{"compound": "Ca2Ga2Se2S3", "space_group": "No. 164", "system": "free carriers (electrons)", "method": "r2SCAN + spin-orbit coupling", "absolute Seebeck coefficient S(T = 600 K) at doping level N = 1e+18 cm⁻³ [μV K⁻¹]": -396, "absolute Seebeck coefficient S(T = 600 K) at doping level N = 1e+19 cm⁻³ [μV K⁻¹]": -207, "absolute Seebeck coefficient S(T = 600 K) at doping level N = 1e+20 cm⁻³ [μV K⁻¹]": -55}
{"compound": "defect chalcopyrite CdIn2Te4", "space_group": "I-4", "system": "holes", "method": "HSE06 + spin-orbit coupling", "absolute Seebeck coefficient S(T = 600 K) at doping level N = 1e+18 cm⁻³ [μV K⁻¹]": 547, "absolute Seebeck coefficient S(T = 600 K) at doping level N = 1e+19 cm⁻³ [μV K⁻¹]": 355, "absolute Seebeck coefficient S(T = 600 K) at doping level N = 1e+20 cm⁻³ [μV K⁻¹]": 188, "absolute Seebeck coefficient S(T = 600 K) at doping level N = 1e+21 cm⁻³ [μV K⁻¹]": 66}
{"compound": "Sr2SeS", "space_group": "R-3m", "system": "holes", "method": "r2SCAN + spin-orbit coupling", "absolute Seebeck coefficient S(T = 600 K) at doping level N = 1e+18 cm⁻³ [μV K⁻¹]": 610, "absolute Seebeck coefficient S(T = 600 K) at doping level N = 1e+19 cm⁻³ [μV K⁻¹]": 414, "absolute Seebeck coefficient S(T = 600 K) at doping level N = 1e+20 cm⁻³ [μV K⁻¹]": 230, "absolute Seebeck coefficient S(T = 600 K) at doping level N = 1e+21 cm⁻³ [μV K⁻¹]": 95}
{"compound": "alpha-Bi2O2(SeO3)", "space_group": "No. 39", "system": "free carriers (electrons)", "method": "r2SCAN + spin-orbit coupling", "absolute Seebeck coefficient S(T = 600 K) at doping level N = 1e+18 cm⁻³ [μV K⁻¹]": -644, "absolute Seebeck coefficient S(T = 600 K) at doping level N = 1e+19 cm⁻³ [μV K⁻¹]": -446, "absolute Seebeck coefficient S(T = 600 K) at doping level N = 1e+20 cm⁻³ [μV K⁻¹]": -250, "absolute Seebeck coefficient S(T = 600 K) at doping level N = 1e+21 cm⁻³ [μV K⁻¹]": -74}